First-principles data

Calculations on intermetallic NiCu3 (R-3m) with DFT (r2SCAN) yield a reflectivity (450 nm) of 59 %, a reflectivity (550 nm) of 66 %, a reflectivity (633 nm) of 69 % and a reflectivity (650 nm) of 69 %.
Calculations on K2CeNp2S6 (C2/m) with r2SCAN+rVV10 yield a cell volume per atom of 29 Å³ per atom.
With DFT (r2SCAN), we obtain for Ba3ZnNb2O9 (barium zinc niobate) (P-3m1) an electron mass m* in the basal (ab) plane of 1.0 m₀ and a m_e* along c of 1.8 m₀.
With r2SCAN+rVV10, we obtain for the 119Sn Mössbauer spectrum of Sr2AlSnTe5 (Cmc21) a Sn isomer shift δ (vs. CaSnO3 or SnO2) of 2.86 mm/s, a nuclear quadrupole splitting of Sn of 0.31 mm/s, a V_zz(Sn) of -3.52 ×10²¹ V/m² and an asymmetry parameter of the electric field gradient at Sn of 0.66.
Calculations on the barium lanthanum rhodium oxide Ba3LaRhO6 (R-3c) with r2SCAN shifted to the HSE06 gap yield a refractive index in the long-wavelength limit of 2.11, a high-frequency relative permittivity of 4.46, a n(589 nm) of 2.17, an optical anisotropy Δn in the long-wavelength limit of 0.087, a refractive-index anisotropy at 589 nm of 0.097 and an Abbe number of 25.
With r2SCAN+rVV10, we obtain for Ba5Bi2 (C2/c) an electron effective mass in a direction tilted 8 degrees from the a axis of 1.1 m₀, a m_e*[010] of 1.5 m₀ and an effective electron mass at 8° to the ab-plane normal of 2.1 m₀.
With r2SCAN+rVV10, we obtain for the cesium erbium mercury sulfide CsErHgS3 (Cmcm) (remark: 4f levels left out) a hull distance of 16 meV per atom, a volumetric mass density of 5.98 g/cm^3 and a SOC-corrected formation energy of -1.528 eV atom⁻¹.
With r2SCAN+rVV10, we obtain for ordered BBr2Cl (Pm) a B–Cl nearest-neighbor distance of 1.74 angstrom and a B–Br nearest-neighbor distance of 1.90 angstrom.